With r²SCAN, we obtain for Pd2AuIn (P4/mmm) a bulk modulus of 154 GPa.